First-principles data

Q: What does r2SCAN+rVV10 give for the reaction Ge-O + H2 → Ge-H + H-O of one molecule with one Ge-O bond in vitreous GeO<sub>2</sub> (at one typical 1.76 Å bond of the attacked GeO4 unit, leaving O shared by 2 Ge with a bond angle of 126°, molecule adjacent prior to reaction) (remark: a learned potential made the glass)?
A: The distance from the attacked Ge to the leaving O is 1.76 Å, the distance from the attacked Ge to the molecule's attacking H is 4.42 Å, the distance from the molecule's attacking H to the transferred H is 0.75 Å and the distance from the leaving O to the transferred H is 3.86 Å.